Compound  Space group  Case  Method  Remark  Result
amorphous In-Ga-Zn-O (In:Ga:Zn = 1:1:2)  -  O atom (bonded to 1 In, 1 Ga and 1 Zn at 1.81 to 2.12 Å), pristine, quenched model 4  r2SCAN with semicore states  such values missed their lab check; a learned potential made the glass  quadrupole coupling C_Q of ¹⁷O 3.69 MHz
an isolated pair of neutral Rb and Y atoms  -  lowest electronic state found, relative to the separate atoms  scalar-relativistic CCSD(T)  not checked against measurements  interaction energy (1 Å apart) 205.9 eV; interaction energy (1.1 Å apart) 141.8 eV; interaction energy (1.2 Å apart) 98.91 eV; interaction energy (1.3 Å apart) 68.83 eV; interaction energy (1.4 Å apart) 48.61 eV; interaction energy (1.5 Å apart) 34.74 eV
dissociation of adsorbed CH3CH into CH3C* and H* on Al-terminated θ-CuAl2(001)  -  -  harmonic transition-state theory on RPBE//rev-vdW-DF2  the surface itself rearranges  log10 of the forward rate constant in s⁻¹ (200 °C) 0.7; log10 of the forward rate constant in s⁻¹ (300 °C) 3.0; log10 of the forward rate constant in s⁻¹ (400 °C) 4.6; log10 of the backward rate constant in s⁻¹ (300 °C, per site at unit coverages) 4.8
Rh  Fm-3m  S_i, most favorable position, S 6-fold coordinated by Rh, with respect to S in gaseous S2  r2SCAN+rVV10 on rescaled r2SCAN geometries  not checked against measurements  solution energy (without zero-point energy) 1.23 eV; solution energy (with zero-point energy from r2SCAN) 1.30 eV
gaseous Mo(SiH3O)(OH)F2  -  -  ωB97M-V//ωB97X-D3(BJ)  -  ground-state spin multiplicity 3
Al(CH3)2ClI(ads) → Al(CH3)ClI(ads) + CH3(ads) on Al3Ti(110) with Al termination  -  -  r2SCAN+rVV10//rev-vdW-DF2  the same calculation in rev-vdW-DF2 missed its lab check; further bonds break past the saddle  activation barrier from the adsorbed reactant 1.15 eV
Hf0.5Zr0.5O2 (polar orthorhombic Pca2₁) doped with Sr on 3.12% of the cation sublattice and charge-balanced by vacancies on 1.56% of O sites  -  (001) epitaxial film, +3% biaxial strain, alloy modeled by one Zr16Hf15SrO63 SQS  DFT (PBEsol)  not checked against measurements  lattice constant a 5.410 Å; lattice constant b 5.191 Å; lattice constant c 4.997 Å
the gas-phase ligand exchange IrF6 + BCl3 → IrClF5 + BCl2F  -  -  transition-state theory with Eckart tunneling on ωB97M-V//ωB97X-D3(BJ)  not checked against measurements; strong spin-orbit coupling is left out  log10 of the reaction probability per collision (100 °C, high-pressure limit) -11.3; log10 of the reaction probability per collision (200 °C, high-pressure limit) -9.8; log10 of the reaction probability per collision (300 °C, high-pressure limit) -8.8; log10 of the reaction probability per collision (400 °C, high-pressure limit) -8.1
amorphous In-Ga-Zn-O (In:Ga:Zn = 4:1:1)  -  Zn atom (bonded to 4 O; 3.26 Å from the defect) at an O vacancy (charge 0; the missing O was bonded to 3 In and 1 Zn; nearest metals In at 1.7 Å, In at 2.1 Å, Zn at 2.3 Å, In at 2.4 Å and Zn at 3.3 Å)  r2SCAN meta-GGA  not checked against measurements; a learned potential made the glass; it may ionize in a larger cell; with the core hole its sign may differ  initial-state Zn 1s binding-energy shift (relative to its element's mean in the defect-free film) 0.03 eV; initial-state Zn 1s binding-energy shift (relative to the same atom without the defect) 0.09 eV
M-phase (P21/c) ZrO2 (001) film with 6 layers of metal ions and vacuum on both sides  -  adsorbate density 2 HF/27 Å² on each face  r2SCAN+rVV10  not checked against measurements  effective coordination number in cation layer 1 (counted from the surface, mean of both faces) 6.8; effective coordination number in cation layer 2 (counted from the surface, mean of both faces) 6.7; effective coordination number in cation layer 3 (counted from the surface, mean of both faces) 6.8
amorphous In-Ga-Zn-O (In:Ga:Zn = 3:1:2)  -  O atom (neighbours In at 2.06 Å (which has 5 O), In at 2.07 Å (4 O), In at 2.19 Å (6 O); 2.23 Å from the defect) at an O vacancy (charge +1; the missing O was bonded to 2 In and 1 Ga; nearest metals Ga at 1.7 Å, In at 2.1 Å, In at 2.4 Å, Ga at 3.4 Å and Zn at 3.5 Å)  LAK on r2SCAN geometries  a learned potential made the glass; this form is never the stable one in HSE06  net s spin on the atom (in its PAW sphere) 0.005 electrons; net p spin on the atom (in its PAW sphere) 0.060 electrons
amorphous In-Ga-Zn-O (In:Ga:Zn = 1:3:6)  -  O atom (neighbours Zn at 1.85 Å (which has 3 O), Zn at 1.90 Å (4 O), Zn at 1.94 Å (4 O); 2.81 Å from the defect) at an O vacancy (charge 0; the missing O was bonded to 1 In, 1 Ga and 1 Zn; nearest metals Ga at 1.7 Å, In at 1.8 Å, Zn at 2.5 Å, Zn at 3.3 Å and Zn at 3.5 Å)  r2SCAN meta-GGA  such values missed their lab check; a learned potential made the glass  quadrupole coupling C_Q of ¹⁷O 4.44 MHz; field-gradient asymmetry η 0.59
AlH2(EtCp) adsorbed on Al/Co-terminated CoAl(110)  -  -  rev-vdW-DF2  some starts fell apart, so it may be short-lived  Al-C bond length within the adsorbate 2.21 Å; longest Al-H bond length within the adsorbate 1.95 Å
α-cristobalite SiO2(101) slab with single (Q3) silanols at a coverage of 4.9 nm⁻²  -  Br atom (in Br2H2HfN; bonded to Hf; one of 2 alike) of the adsorbed product of the step O-HfBr3* + NH3 → O-HfBr2(NH2)* + HBr (earlier: HfBr4 binds at O-H and loses Br as HBr), θ = 0.61 nm⁻²  r2SCAN on r2SCAN+rVV10 geometries  the product may have lower forms  Bader charge of Br (ground state) -0.58 e; Bader charge of Br (with the core hole, counting its charge) 0.14 e; adsorbate's gain of Bader electrons with the core hole (which overstates the charge transfer) 0.14; range of the initial-state Br 3d5/2 shifts over the like atoms (highest less lowest) 0.23 eV
corundum (Al2O3)  -  C_O, charge +3, spin 1/2, about C1 symmetry, nucleus: Al with 5 O at 1.76 to 2.07 Å and 1 C at 2.16 Å, 2.16 Å from the atom with the most spin  HSE06 hybrid DFT  the isotropic part lacks core polarization  isotropic ²⁷Al hyperfine coupling a 32.8 MHz; axial ²⁷Al hyperfine coupling b (A∥ = a + 2b) 5.33 MHz
Nb3Si2  P4/mbm  r2SCAN-relaxed structure  HSE06 + Boltzmann transport with a constant mean free path  the same calculation in r2SCAN missed its lab check  ordinary weak-field Hall coefficient at 295 K (negative if electron-like) (field along a) -1.21 ×10⁻¹⁰ m³/C; ordinary weak-field Hall coefficient at 295 K (negative if electron-like) (field along c) -4.18 ×10⁻¹⁰ m³/C; ordinary weak-field Hall coefficient at 295 K (negative if electron-like) (averaged over directions) -2.20 ×10⁻¹⁰ m³/C